DFT results

LDA run on corundum-type Ti2O3 in R-3c, +1.5% uniaxial strain along [0001] (remark: doubtful) finished: average DOS within approximately ±0.2 eV of the Fermi level = 0.452 states/eV per atom
PBE+D3(BJ) run on orthorhombic K₅AuO₂I₂ in Pbam, orthorhombic, at 4 gigapascals (remark: doubtful: the result may have an error that comes from the set-up or the analysis) finished: directional harmonic mean hole mass ⟨1/mh*⟩⁻¹ = 3.823 m0
SevenNet-0 (machine-learned potential) run on trigonal titanium niobium carbide (TiNbC) in P3m1, trigonal finished: elastic constant C44 = 41.76 GPa, VRH Poisson's ratio = 0.325, longitudinal acoustic velocity (polycrystalline average) = 6.473 km/s, transverse sound velocity vt of the polycrystalline aggregate = 3.295 km/s, θD from elastic constants = 459.4 K
LDA run on hexagonal GaB₃N₂P₂ in P-6m2, hexagonal (remark: without LO-TO splitting) finished: highest-frequency Γ mode without LO–TO splitting = 1140 cm^-1
PBE run on monoclinic lithium titanium oxide (Li₂TiO₃) in C2/c, monoclinic, -1.6% isotropic strain within the (001) plane finished: electron band mass = 1.00 m0
MACE-MPA-0 (machine-learned potential) run on orthorhombic intermetallic FeCo₇ in Fmmm, orthorhombic finished: E_form = 0.02 eV/atom
PBE run on rhombohedral intermetallic AgCoAl₃ in R3m, rhombohedral finished: total magnetic moment per atom = 0.20 μB per atom
PBE run on trigonal barium cadmium phosphide (BaCd₂P₂) in P-3m1, trigonal, ε_biax = +1% in the (11-20) plane, all other strains zero (remark: doubtful) finished: average ε∞ = 12.58, static refractive index n(0) averaged over directions = 3.547